Computed values

r2SCAN+rVV10 predicts that Ba₅(BO₃)₃Br (Pnma, No. 62) has a shear elastic modulus of 26 GPa and a modulus of elasticity of 68 GPa.
r²SCAN gives V₅Ni₂Ge (Pmm2, No. 25) a shear elastic modulus of 101 GPa and a modulus of elasticity of 261 GPa.
r²SCAN gives Nb₂₄As₁₇S₁₀ (Cm, No. 8) a shear elastic modulus of 91 GPa and a modulus of elasticity of 225 GPa.
GGA-PBEsol predicts that Nb29N49 (Cm) has a shear elastic modulus of 75 GPa and a modulus of elasticity of 201 GPa.
r²SCAN predicts that ErRu3Si2 (Imma) has a shear elastic modulus of 76 GPa and a modulus of elasticity of 203 GPa.
r2SCAN+D4 predicts that Nb2S (Cmcm) has a shear elastic modulus of 96 GPa and a modulus of elasticity of 246 GPa.
r²SCAN gives LaNiO₃ (R3̄c, No. 167) a shear elastic modulus of 80 GPa and a modulus of elasticity of 209 GPa.
r²SCAN gives LiCaB₉ (P4/mmm, No. 123) a shear elastic modulus of 94 GPa and a modulus of elasticity of 233 GPa.